[r2SCAN+rVV10] Sr7PoBr12 (space group R-3): average net Bader charge per Sr atom = 1.58 e, average net Bader charge per Po atom = -1.39 e, average net Bader charge per Br atom = -0.80 e
[r²SCAN] Sr2Pd4CuSn3 (space group P-4m2): distance between the nearest palladium and copper atoms = 2.64 angstrom, distance between the nearest palladium and tin atoms = 2.64 angstrom, distance between the nearest strontium and palladium atoms = 3.46 angstrom
[r2SCAN+rVV10] ZnV2O2F8 (space group P-1): average Bader volume of Zn = 8.3 Å³, average Bader volume of V = 6.4 Å³, average Bader volume of O = 17.6 Å³, average Bader volume of F = 13.5 Å³
[r²SCAN] Cu2Au8Sn (space group Cmmm): V/N = 17.5 A^3/atom